Calculated properties

Crystal  Symmetry  Case  Theory  Remark  Result
Hf3VS8  P2/m  neutral S vacancy (site 2 of 4), 24-atom cell  PBEsol+DMFT  -  largest lasting moment of a d shell in the paramagnet 1.724 μB; largest instantaneous moment of a d shell 2.231 μB
YSeO$_{3}$F(001) surface  P2$_{1}$/c  10.6 Å film  r2SCAN meta-GGA  -  surface energy 0.60 J/m²
Co$_{4}$Al$_{3}$SiGe$_{4}$  I-42m  -  r2SCAN meta-GGA  -  calculated band gap 0.00 eV
Mn2Fe2Co  Fmmm  (010) surface, 5.9 Å film  DFT (PBEsol)  doubtful  net moment 1.13 μB per atom
MgHfSb  Fmmm  -  r2SCAN meta-GGA  -  elastic Debye temperature 269.2 K
RbRuF6  R-3m  (11-20) surface, 11.7 Å film  SOGGA  -  net moment 0.38 μB per atom
Sr$_{2}$RuGa$_{6}$  P-3  Ge-on-Ga substitution, 1 in 18  HSE06 hybrid DFT  -  density of states within about 0.4 eV of the Fermi level 0.318 states/eV per atom
Mg$_{2}$Ga(0001) surface  P6$_{3}$/mmc  21.6 Å film  HSE12  -  work function 3.77 eV